[hybrid DFT (HSE06)] SrCaCdS3 [C2/c], on the lattice of SrCaMgS3: calculated lowest direct bandgap = 3.499 eV